Computed values

crystal & system & functional & remark & result \\
\hline
the gas-phase dissociative electron attachment e⁻ + CO(OH)2 → HOCO + OH⁻ & parent molecule: carbonic acid & ωB97M-V//ωB97X-D3(BJ) & not checked against measurements & thermochemical threshold energy at 0 K 3.12 eV \\
aqueous-phase scission of the hafnium–oxygen bond in Hf(OH)$_3$-OHf(OH)$_3$ (a molecular model for HfO$_2$) by the HF$_2$⁻ ion & with 3 extra explicit water molecules and 1 M etchant, route where the new group first attaches to the metal & ωB97M-V/SMD//B3LYP-D4 & this method missed its lab check; the metal has fewer neighbors than in many solids, so may react far more easily than its film; the metal may hold too few waters; ωB97M-V's barriers on metals are below measured ones; forms with a further bridge, which can be much lower, were left out & Gibbs energy barrier at 25 °C (largest rise from the reactants or any minimum reached first) 48.3 kJ/mol; log10 of the Eyring rate per bond in s⁻¹ (25 °C, 1 mol/L of etchant) 4.3 \\
Pca2₁ Hf$_{0.5}$Zr$_{0.5}$O$_2$ with Al on 12.5% and Nb on 12.5% of the cation sites & at zero stress, single quasirandom Hf$_{12}$Zr$_{12}$Al$_4$Nb$_4$O$_{64}$ supercell without domain walls, tensor axes: 1 long axis, 3 along P (P = 0 in fluorite) & r2SCAN+rVV10 & not checked against measurements; functionals disagree widely & piezoelectric constant d33,f of a clamped film (along c) -6.14 pm/V \\
gaseous GaMe2(NHtBu) & name: (tert-butylamido)dimethylgallium & binary-encounter-Bethe (BEB) theory on Hartree-Fock orbitals with an ωB97M-V threshold & not checked against measurements & peak total electron-impact ionization cross section 21.8 Å²; electron energy at the peak of the ionization cross section 76 eV \\
the aqueous cleavage of the Si-C bond of Si(OH)3-C≡CH (a cluster model of a low-k film, as made or after a plasma) by OH⁻ & 3 further explicit waters, etchant at 1 mol/L, associative path & PBE0-D3(BJ)/SMD//B3LYP-D4 & this method missed its lab check & Gibbs energy of the reactant complex relative to the separated reactants (25 °C) -24.0 kJ/mol; Gibbs energy of the first transition state relative to the separated reactants (Si-O forms and H transfer, 25 °C) 40.1 kJ/mol; Gibbs energy of the intermediate relative to the separated reactants (adduct, 25 °C) 3.6 kJ/mol; Gibbs energy of the second transition state relative to the separated reactants (Si-C breaks and H transfer, 25 °C) 25.1 kJ/mol; Gibbs energy of the product complex relative to the separated reactants (25 °C) -60.8 kJ/mol \\
bare (0001)-oriented ruthenium surface & C atom (in C10H10ClHf; bonded to H, 2 C and Hf; one of 8 alike) of reacted HfCp2Cl2 (split into C10H10ClHf (on Ru) and Cl (on Ru)), 0.99 nm⁻² coverage & RPBE ΔSCF on r2SCAN+rVV10 geometries & its lab check passed, but had no case like this; other products may be lower; a charge-transfer final state, so the main line may lie higher & core-level C 1s binding energy (from the Fermi level, calibrated to one measured line) 284.73 eV \\
reaction HCl* → Cl* + H* on Sc/Si-terminated ScSi(010) (axes c < a < b) & - & r2SCAN+rVV10//rev-vdW-DF2 & the same calculation in rev-vdW-DF2 missed its lab check; probably too high; no saddle, as the path falls straight to the products; a reactant or product has no intact minimum & energy of the proposed path's top relative to the gas-phase reactant -0.60 eV \\
surface step SiCl$_2$OH(ads) → SiCl$_2$(ads) + OH(ads) on CsCl-structured RuSi(110) with mixed Ru/Si termination & - & optB88-vdW//rev-vdW-DF2 & not checked against measurements & reaction energy (each species adsorbed separately) 0.69 eV \\
CH$_3$CH(CH$_3$)NCHCHNC(CH$_2$)CH$_3$(a) → CH$_3$CH(CH$_3$)NCHCHNC(CH)CH$_3$(a) + H(a) on CoAl(110)-Al/Co & - & rev-vdW-DF2 & not checked against measurements & reaction energy (each species adsorbed separately) -0.27 eV \\
2H-MoSe2 (P63/mmc) with Re on 2% of the Mo sites (3.2×10²⁰ cm⁻³) & bulk layered crystal, periodic array of neutral dopants, at the undoped r2SCAN+rVV10 lattice, no spin-orbit coupling & LAK on r2SCAN+rVV10 geometries & the same calculation in HSE06 missed its lab check; the sampled k-points may miss some valleys & optical effective mass of the electrons 0.652 m_e; unscreened plasma energy 0.826 eV \\
gas-phase reaction Al(CH3CH(CH2)CH3)2(iPr-amd) → AlH(CH3CH(CH2)CH3)(iPr-amd) + CH3C(CH2)CH3 & iPr-amd: N,N'-diisopropylacetamidinate & transition-state theory on r2SCAN-D4//PBE0-D3(BJ) with Lindemann falloff & the same calculation in ωB97M-V missed its lab check on main-group rates & log10 of the rate constant in s⁻¹ (300 °C, in 100 Pa of N2) -3.0 \\
clean NiAl(110) & F atom (bonded to W; F-W 1.85 Å) of intact adsorbed WF6, 1.08 nm⁻² coverage & PBEsol ΔSCF on r2SCAN+rVV10 geometries & not checked against measurements; partly dissociated, with a bond stretched by over 18%; may be in another magnetic state; at best metastable, as a reacted form is lower & core-level F 1s binding-energy shift (relative to F bonded to W in gaseous WF6, after adding the adsorbate-free surface's work function) -3.95 eV \\
unpassivated a-Al$_2$O$_3$ slab without adsorbates & MoOCl4 adsorbed, 1.11 nm² surface unit cell & r2SCAN+rVV10 & one patch of a glass that a learned potential made; the adsorbed molecule has a nearly broken bond & change in the cell's dipole moment on adsorption (positive if its positive end points outward) -0.02 e Å; zero-point correction to the adsorption energy 0.02 eV; harmonic entropy of adsorption (250 °C, 1 bar) -185 J/(mol K) \\
amorphous HfO$_2$ surface with an OH density of 6.7 nm⁻² & (cyclopentadienyl)tris(dimethylamido)hafnium adsorbed on a full inhibitor layer of bis(dimethylamino)dimethylsilane (bound by SiMe2(NMe2)2 + H* → SiC4H12N* + C2H7N; 1.7 per nm²), 1.19 nm² surface unit cell & rev-vdW-DF2//r2SCAN+rVV10 & not checked against measurements; one patch of a glass that a learned potential made & molecular adsorption energy (negative if bound) -0.61 eV \\
a-Si$_3$N$_4$ with 4.3 NH$_2$/nm² and 4.3 NH/nm² & reaction Ru(tmm)(CO)3 → Ru(tmm)(CO)2* + CO (Ru(tmm)(CO)3 = tricarbonyl(trimethylenemethane)ruthenium) at a full inhibitor layer of HCOOH (bound by HCOOH + NH2* → CHO2* + NH3; 4.3 per nm²), less one molecule per cell,, 1.16 nm² surface unit cell & ωB97M-V//r2SCAN+rVV10 & not checked against measurements; its edge-sharing tetrahedra may be unusually reactive; one patch of a glass that a learned potential made; the separated products may be too high; the slab has a lower form & reaction energy (from the separated reactants to the separated products) 0.55 eV \\
Σ37 (743)[-111] symmetric tilt grain boundary in fcc Rh & - & PBEsol + Landauer transport & the same calculation in r2SCAN missed its lab check & specific resistance 0.415 fΩ m²; mean electron reflection probability 48.8 %; Landauer conductance per area 1.175 ×10¹⁵ S/m² \\